First-principles data

Crystal  Space group  Case  Functional  Single-grain lattice thermal conductivity κ<sub>l</sub> (a axis, 100 nm grain) [W/(m·K)]  Intragrain lattice thermal conductivity along b for a grain size of 100 nm [W/(m·K)]  Lattice contribution to the thermal conductivity along c within one grain of size 100 nm [W/(m·K)]
HTB-FeF3  Cmcm  at 300 K  r2SCAN+U  2.9  2.5  3.8